[HSE06-D3(BJ)//r²SCAN+rVV10] SnF4(001), reaction Sn(DME)* + 4 F* → Sn vacancy + SnF4(DME)(g) (DME = 1,2-dimethoxyethane) at a top Sn atom (originally bonded to 6 F), 1.65 nm² cell (remark: not checked against measurements): etch product desorption energy = 3.65 eV
[HSE06-D3(BJ)//r²SCAN+rVV10] fluorinated m-HfO2(-111) with 18.3 F/nm², reaction Hf(OiPr)* + 3 F* → Hf vacancy + HfF3(OiPr)(g) at a top Hf atom (originally bonded to 6 F; already out on the surface, 6.3 Å from its lattice site), rebuilt surface, 1.31 nm² simulation cell (remark: not checked against measurements; a state may be metastable; the surface has many rebuilt forms, and lower ones may exist; the surface is metastable, as it has a lower form): etch product desorption energy = 2.57 eV
[ωB97M-V//r²SCAN+rVV10] ZnF2(110), reaction Zn(DME)* + 2 F* → Zn vacancy + ZnF2(DME)(g) (DME = 1,2-dimethoxyethane) at a top Zn atom (originally bonded to 5 F), 1.65 nm² surface cell (remark: not checked against measurements): etch product desorption energy = 4.74 eV
[rev-vdW-DF2//r²SCAN+rVV10] InF3(01-12), reaction In(en)* + 3 F* → In vacancy + InF3(en)(g) (en = ethylenediamine) at a top In atom (originally bonded to 6 F), 1.17 nm² cell (remark: not checked against measurements): etch product desorption energy = 4.70 eV
[r²SCAN+rVV10] GaF3(01-12) at its fivefold site, reaction Ga(C2H5)3* → Ga vacancy + Ga(C2H5)3(g) at a top Ga atom (originally bonded to 5 F), 2.01 nm² surface cell (remark: not checked against measurements; a state may be metastable): etch product desorption energy = 2.27 eV
[HSE06-D3(BJ)//r²SCAN+rVV10] alpha-AlF3(11-20), reaction Al(C2H5)* + 2 F* → Al vacancy + AlF2(C2H5)(g) at a top Al atom (originally bonded to 5 F), 1.39 nm² surface cell (remark: not checked against measurements): etch product desorption energy = 3.90 eV
[r²SCAN+rVV10] CuCl(110), reaction Cu(N2H4)2* + Cl* → Cu vacancy + CuCl(N2H4)2(g) at a top Cu atom (originally bonded to 3 Cl), 1.60 nm² cell (remark: not checked against measurements; the whole slab distorted, so it may not be the real surface): etch product desorption energy = 2.67 eV
[HSE06-D3(BJ)//r²SCAN+rVV10] amorphous ZrF4 model, reaction ZrBr4* → Zr vacancy + ZrBr4(g) at a top Zr atom (originally bonded to 6 F), 1.39 nm² surface cell (remark: not checked against measurements; a state may be metastable; one site of one small amorphous model): etch product desorption energy = 1.14 eV
[ωB97M-V//r²SCAN+rVV10] HfF4(-111), reaction Hf(NMe2)3* + F* → Hf vacancy + HfF(NMe2)3(g) at a top Hf atom (originally bonded to 6 F), 1.78 nm² surface cell (remark: not checked against measurements; a state may be metastable): etch product desorption energy = 3.65 eV